Computed values

With r²SCAN+rVV10, we obtain for InCr2BS6 (C2/m, #12) an E_f of -0.83 eV/atom. Calculations on LuScFe8B2 (P6/mmm) with DFT-r2SCAN yield an E_f of -0.18 eV/atom. With DFT-r2SCAN, we obtain for AgCrS2 (P63mc) an E_f of -0.72 eV/atom. With DFT-r2SCAN, we obtain for Cu3Ga (Pmmn, #59) (spin polarisation off) an E_f of -0.10 eV/atom.